Computed values

We ran Buckingham (force field) on rutile TiO2 in P42/mnm (-1% uniaxial strain along [100]) and found that its energy relative to the unstrained cell is 0.483 meV/atom and its uniaxial stress, positive in tension is -1.514 GPa.
When In4Ga2As3Sb3 in #156 is calculated with DFT-LDA, the calculated band gap is 0.00 eV.